Computed values

Formula, System, Functional, Remark, Arrhenius activation energy of molecular desorption (250 °C) [eV], Log10 of the rate constant of molecular desorption in s⁻¹ (150 °C), Log10 of the rate constant of molecular desorption in s⁻¹ (250 °C), Log10 of the rate constant of molecular desorption in s⁻¹ (350 °C)
bare Ru(0001) slab, "tricarbonyl(1,3-cyclohexadiene)ruthenium adsorbed on a full inhibitor layer of acetylacetone (enol) (bound by Hacac → C5H7O2* + ½ H2; 2.5 per nm²), less one molecule per cell,, lateral cell area: 1.57 nm²", transition-state theory on optB88-vdW//r²SCAN+rVV10, not checked against measurements; with estimated vibrations, 2.51, -9.0, -3.2, 0.6